With r2SCAN's harmonic phonons, and in part a learned potential's expansion of a structure that it relaxed and DFT didn't, we obtain for Bi2Si3O9 (P6_3/m) a zero-point shift of the gap, with r2SCAN's phonons of -477 meV, a shift of the gap at 300 K from the static crystal's, with r2SCAN's phonons of -623 meV and a change of the gap with temperature near 300 K, with r2SCAN's phonons of -0.822 meV/K. Calculations on the (110) face of chromatite (calcium chromate) (no spin) with r2SCAN yield a surface energy of 0.54 J/m2. Calculations on CeCuAsH (P-3m1) with r2SCAN yield an energy of formation of -0.93 eV/atom. Calculations on the (112) surface of D022 TaPd3 (I4/mmm) with r2SCAN yield a surface energy of 2.02 J/m2. With r2SCAN+rVV10, we obtain for PbTe3 (P4/mmm) a calculated band gap of 0.00 eV. Calculations on MgMnO3 (R-3) with r2SCAN+U yield a volume of 9.7 Å³/atom. Calculations on the (10-11) surface of Mg12Cd4Te15S (R3m) with r2SCAN yield a surface energy of 0.35 J/m2. With r2SCAN, we obtain for Sc2Te3 (Fddd) (no spin) a density of 5.17 g/cm³ and a cohesive energy of 4.41 eV/atom. In the lab, Sc2Te3 (hexagonal) shows a density of 5.29 g/cm³ (298 K). In the lab, Sc2Te3 (phase not stated) shows a cohesive energy of 4.38 eV per atom (heats of formation). With r2SCAN, we obtain for Ga3AlN4 (Pmn2_1) a shear modulus of 118 GPa and a Young's modulus of 297 GPa. With HSE06, we obtain for La3YO6 (R-3) a volume of 17.4 Å³/atom. Calculations on the (01-12) face of ScTi2N2 (P-3m1) with r2SCAN+rVV10 yield a surface energy of 1.77 J/m2. Calculations on the (301) surface of Ru4ZnP2 (Pnma) with RPBE yield a surface energy of 1.50 J/m2.